Simulation summary

At the HSE06 level, Sn2Se2S (Pm) (remark: doubtful: it includes the strain energy of another functional's geometry) shows a formation energy referenced to the R-3m phases of Sn2Se3 and Sn2S3 of 4.834 meV atom⁻¹.